Simulation summary

crystal; symmetry; case; functional; mean distance to the nearest neighbour [Å]; mean distance from the Ga site to its 6 nearest neighbours [Å]
gallium sesquisulfide; R-3c; keeping the In2S3 lattice; DFT-r2SCAN; 2.613; 2.628